According to PBE0@PBE, a neutral H vacancy (site 3 of 4) in CaMgH4 in P21/m (24-atom cell) has a calculated electronic gap between occupied and empty levels of 1.788 eV, a M_tot per cell of 1 μB and a maximum site-projected spin moment of 0.056 μB.

At the PBE+D3(BJ) level, a neutral S vacancy (site 1 of 6) in ZrMoS3Te in P3m1 (36-atom cell) (remark: doubtful: the average over energy may be far from the value at the Fermi level itself, and can even change the other way) shows a density of states within about 0.4 eV of the Fermi energy of 0.252 states/eV per atom.

According to PET-OMat-S (machine-learned potential), neutral antisite cadmium on the tellurium sublattice (site 3 of 3) in ordered CdSe0.4Te0.6 in Cm (30-site supercell, all Δμ = 0 relative to the elemental phases) has a formation enthalpy of 2.71 eV.

At the HSEsol level, a 2D sheet of AsP in C2 (N = 3 layers) shows an electron affinity (EA) of 4.09 eV.

According to PBE, a (11-20)-oriented LaTiAl4 surface in P6/mmm (4.5 Å slab) has a WF of 4.20 eV.

According to PBEsol, a (111)-oriented antifluorite K2S surface (12.7 Å slab) has an electron affinity (EA) of 1.10 eV.

At the r2SCAN level, neutral antisite arsenic on the phosphorus sublattice (site 6 of 6) in Al5InGa2P6As2 in P1 (cell size N_atoms = 32) shows an average nearest-neighbor outward relaxation at the defect site of 0.057 Å and a largest host-atom relaxation distance of 0.061 Å.

At the PBE level, CdFeCoSb2P6O24 in R3 shows a maximum site-projected spin moment of 4.071 μB.

At the RPBE level, ordered ZnSe0.5Te0.5 in P3m1 shows an atomic volume of 28.6 Å^3/atom.

According to r2SCAN, a (11-20)-oriented LiSbO3 surface in R-3 (7.8 Å slab) has a surface energy γ of 1.43 J/m².

At the non-SCC DFTB (tight binding) level, a (100)-oriented SiC surface in Pmma (9.0 Å slab) shows a surface energy γ of 0.90 J/m². In the lab, SiC (hexagonal, P63mc) shows a mean surface energy of 3 J/m².

At the r2SCAN level, a (010)-oriented HfPdSi surface in Pnma (7.7 Å slab) shows a WF of 4.39 eV.

At the r2SCAN level, a neutral vacancy on the germanium sublattice in ordered Ge0.5Sn0.5O2 in Cmmm (24-site supercell, all Δμ = 0 relative to the elemental phases) shows a formation enthalpy of 12.32 eV.

At the LDA level, the (100) surface of MnFeNi2 in I-4m2 (5.2 Å film) (remark: not the ground state; doubtful) shows a magnetic moment of 1.22 μB per atom.

According to MACE-MPA-0 (machine-learned potential), Al substituting for Sn in ThCoSn in P-62m (1 in 9) has a ΔE_sub of 0.07 eV.

At the HSE06@PBE level, InAlN2 in P3m1 shows a calculated bandgap of 2.05 eV. As measured, Al0.5In0.5N (alloy, wurtzite, P63mc) has an optical gap of 2.56 eV (film, sputtered on sapphire, degenerate n-type 10^20-10^21 cm-3, Burstein-Moss shifted).

According to LDA, 1T-HfS2 in P-3m1 has a conduction-band effective mass of 0.53 mₑ.

At the PBEsol level, a silicon substitutional on aluminum (site 1 of 3) in ordered In0.5Al1.5O3 in R3 (substitution level 1/12) shows a cell parameter a of 4.966 Å, a cell length c of 13.34 Å, an average bond length at the dopant site (6 nearest neighbors) of 1.816 Å and a per-atom volume change ΔV/V_0 of 0.275 %.

According to PBEsol, sphalerite-type CdSe has a longitudinal wave speed c_L in a polycrystal of 3.611 km s⁻¹, a transverse wave speed c_T in a polycrystalline solid of 1.665 km s⁻¹ and a Debye temperature from elastic constants of 183.5 K. As measured, CdSe (P63mc) has a longitudinal speed of sound of 3.57 km/s (single crystal, low temperature, resonant Brillouin scattering), a transverse speed of sound of 1.54 km/s (300 K) and a Debye temperature of 181 K.

According to PBEsol, Li2GeSe3 in Cc has a conduction-band effective mass of 0.33 mₑ.

According to MACE-MPA-0 (machine-learned potential), neutral antisite germanium on the silicon sublattice (site 4 of 5) in SnSi5Ge6 in Pm (24-site supercell, all Δμ = 0 relative to the elemental phases) has a formation enthalpy of -0.04 eV.

According to r2SCAN+D4, HgMg5S4Se2 in Cm has a conduction-band effective mass of 0.26 mₑ.

According to SevenNet-0 (machine-learned potential), Y3InP4 in Pm-3m has an atomic volume of 22.9 Å^3/atom.

At the PBEsol level, MnFe3N in R-3m shows an atomic volume of 10.5 Å^3/atom.